Calculated properties

[rVV10] IrSF in R3m, Sb substituting for S, 1 in 16: substitution energy E_sub = 1.4 eV